Simulation summary

crystal & system & method & remark & result \\
\hline
bond scission in SiH$_4$* yielding SiH$_3$* + H* on Si-terminated HfSi(210) (axes chosen so that b < c < a) & - & harmonic transition-state theory on RPBE//rev-vdW-DF2 & - & log10 of the forward rate constant in s⁻¹ (200 °C) 11.3; log10 of the forward rate constant in s⁻¹ (300 °C) 11.7; log10 of the forward rate constant in s⁻¹ (400 °C) 11.9; log10 of the backward rate constant in s⁻¹ (300 °C, per site at unit coverages) 11.9; log10 of the reaction probability per collision from the gas (300 °C) -0.2 \\
elementary step *CH$_3$CH$_2$CH$_2$CH$_2$ → *CH$_3$CH$_2$CH$_2$CH + *H on the Si/Ti-terminated (131) facet of TiSi$_2$ (C54 structure, a < b < c) & - & harmonic transition-state theory on RPBE//rev-vdW-DF2 & - & log10 of the forward rate constant in s⁻¹ (200 °C) 5.6; log10 of the forward rate constant in s⁻¹ (300 °C) 6.9; log10 of the forward rate constant in s⁻¹ (400 °C) 7.9; log10 of the backward rate constant in s⁻¹ (300 °C, per site at unit coverages) 6.6 \\
reaction CH* → C* + H* on Co/Si-terminated CoSi(100) precovered with 15.4 Si per nm² & 1.17 nm² of surface per periodic cell & harmonic transition-state theory on r2SCAN+rVV10//rev-vdW-DF2 & the same calculation in rev-vdW-DF2 missed its lab check on clean surfaces' barriers; the slab's lower magnetic state isn't used & log10 of the forward rate constant in s⁻¹ (200 °C) -8.7; log10 of the forward rate constant in s⁻¹ (300 °C) -4.8; log10 of the forward rate constant in s⁻¹ (400 °C) -2.1 \\
reaction Ru(Me-amd)2(CO)2* → Ru(Me-amd)(CO)2* + Me-amd* on Ru(0001) precovered with 5.0 CH3 per nm² & 1.59 nm² cell, Me-amd: N,N'-dimethylacetamidinate & harmonic transition-state theory on rev-vdW-DF2 & this method missed its lab check on clean surfaces' barriers; DFT didn't follow the whole path; may be too fast, as any rise to the separated fragments isn't counted & log10 of the forward rate constant in s⁻¹ (200 °C) 6.8; log10 of the forward rate constant in s⁻¹ (300 °C) 7.9; log10 of the forward rate constant in s⁻¹ (400 °C) 8.7 \\